r²SCAN+rVV10 predicts that the hexagonal InN(0001)B/trigonal Li2CeN2(0001) interface, coincidence cell 2 has a work of separation per unit area of 1.84 J/m², a shortest interatomic distance across the interface of 2.01 Å and an interface dipole potential of 1.14 eV.
r²SCAN+rVV10 gives a film of Bi(0001) on matlockite-type LaOCl(001) an interlayer distance at the interface of 2.98 Å.
r²SCAN gives Tl/a-Al2O3 (remark: a learned potential made the glass) a vacuum work function of the separated metal slab of 3.44 eV and an unrelaxed work of separation of 0.296 J/m².
r²SCAN+rVV10 predicts that the hexagonal NbB2(10-11)/hexagonal WC(10-10) interface has a work of separation per unit area of 3.81 J/m², a shortest interatomic distance across the interface of 1.60 Å and a contact potential difference (CPD) of -1.02 eV.